Simulation summary

Q: What does PBE give for the (10-10) surface of wurtzite cadmium(II) oxide (film thickness 12.4 Å)?
A: The valence band maximum below the vacuum level is 5.5 eV.

Task: estimate the PBE result for the (100) surface of Pb4SnS4Se [I4mm] (film thickness 8.5 Å).
Answer: valence band maximum below the vacuum level 4.6 eV

Task: estimate the HSE06 result for the (11-20) surface of GaAlAsSb [P3m1] (film thickness 4.2 Å).
Answer: valence band maximum below the vacuum level 5.8 eV

Q: What does PBEsol give for the (11-20) surface of SiGe [R-3m] (H-terminated 7.9 Å slab)?
A: The valence band maximum below the vacuum level is 4.6 eV.

Q: What does LDA give for the (10-10) surface of wurtzite aluminium phosphide [P63mc] (film thickness 6.7 Å)?
A: The valence band maximum below the vacuum level is 5.9 eV.

Q: What does HSE06 give for a (11-20) film of MgTe (magnesium telluride) (film thickness ~9 Å)?
A: The valence band maximum below the vacuum level is 6.5 eV.

Q: What does PBE give for the (11-20) surface of ZnGeN2 (zinc germanium dinitride) [R3m] (film thickness 6.4 Å)?
A: The valence band maximum below the vacuum level is 5.6 eV.

Task: estimate the LDA result for a sheet of ZrSSe [R3m] (1 layer) (remark: doubtful).
Answer: valence band maximum below the vacuum level 6.7 eV

Task: estimate the r2SCAN+D3(BJ) result for a sheet of Sn2S3Se [C2/m] (1-layer-thick film).
Answer: valence band maximum below the vacuum level 6.5 eV

Q: What does HSEsol give for the (10-11) surface of ilmenite (TiFeO3) (film thickness 8.3 Å) (remark: doubtful: this k-mesh is coarse for a metal)?
A: The valence band maximum below the vacuum level is 5.2 eV.

Task: estimate the PBEsol result for the (010) surface of SnGeO4 [Cmmm] (9.8 Å film).
Answer: valence band maximum below the vacuum level 7.2 eV

Task: estimate the PW91 result for a sheet of PbSnSe2 (remark: doubtful).
Answer: valence band maximum below the vacuum level 3.9 eV

Task: estimate the PBE+D3(BJ) result for a sheet of WMoS4 [Pm] (2-layer) (remark: doubtful).
Answer: valence band maximum below the vacuum level 5.3 eV

Task: estimate the PBEsol+D3(BJ) result for a sheet of InGaSSe [Cm] (1-layer-thick film) (remark: doubtful).
Answer: valence band maximum below the vacuum level 6.1 eV

Q: What does r2SCAN give for the (010) surface of Zn5S3SeTe [Imm2] (7.9 Å film)?
A: The valence band maximum below the vacuum level is 5.4 eV.

Task: estimate the HSE06@PBE result for the (100) surface of Ga5P2As3 [Imm2] (5.9 Å film).
Answer: valence band maximum below the vacuum level 5.6 eV